First-principles data

Q: What does r2SCAN give for Ba3SrZr2O8 (#38) (+1.5% uniaxial strain along [001]) (remark: doubtful)?
A: The hole mass (harmonic mean over directions) is 1.957 m_e.

Q: What does MACE-MPA-0 (machine-learned potential) give for NbWCo6 (P-6m2) (+1.2% biaxial strain in the (0001) plane)?
A: The volume is 12.1 Å³ per atom.

Q: What does EAM (force field) give for Mg2Cu (#70) (-1% uniaxial strain along [010]) (remark: doubtful: it relaxed to a cell whose proportions differ from the given one's by over 8%)?
A: The energy relative to the unstrained cell is 0.328 meV/atom and the uniaxial stress, positive in tension is -0.541 GPa.

Q: What does PBE give for TaNbO5 (#11) (+3.38% shear strain between [100] and [010])?
A: The electron effective mass is 0.58 electron masses.

Task: estimate the PBE result for ZnPdO2 (#53) (+1% biaxial strain in the (010) plane).
Answer: calculated smallest direct gap 1.145 eV

Task: estimate the SCAN result for Sn3SSe2 (#164) (remark: doubtful: it includes the strain energy of another functional's geometry).
Answer: formation energy -0.35 eV per atom

Task: estimate the WC result for TaMo (#166).
Answer: density of states within about 0.2 eV of the Fermi level 0.911 states/eV per atom

Task: estimate the MACE-MPA-0 (machine-learned potential) result for cobalt triantimonide (#204) (+0.5% uniaxial strain along [111]).
Answer: energy relative to the unstrained cell 0.230 meV/atom and uniaxial stress, positive in tension 0.618 GPa

Q: What does PBE give for PbSnSSe (R3m)?
A: The formation energy is -0.48 eV per atom.

Task: estimate the r2SCAN result for Cu2ScAlO4 (P-3m1).
Answer: lowest optical phonon at the zone centre (negative if imaginary) 62.04 cm⁻¹

Q: What does MACE-MPA-0 (machine-learned potential) give for CaCo2PAs (I4mm) (remark: doubtful: it relaxed to a cell whose proportions differ from the given one's by over 8%)?
A: The volume is 16.0 Å³ per atom.

Task: estimate the rSCAN result for Ga3AlO6 (#8) (+3% shear strain between [100] and [010]).
Answer: hole mass (harmonic mean over directions) 3.443 m_e

Q: What does r2SCAN give for Ti3TaNb2C6 (P-6) (on the lattice of V3TaNb2C6)?
A: The calculated band gap is 0.00 eV.

Q: What does HSE06@PBE give for SnSi7 (#8)?
A: The calculated band gap is 0.65 eV.

Task: estimate the PET-OMat-S (machine-learned potential) result for ScCoH2 (Pmmm).
Answer: lowest optical phonon at the zone centre (negative if imaginary) -43.76 cm⁻¹

Q: What does SevenNet-0 (machine-learned potential) give for LaYAl2O6 (#121) (-3% biaxial strain in the (001) plane)?
A: The energy relative to the unstrained cell is 19.62 meV/atom and the mean in-plane stress, positive in tension is -10.29 GPa.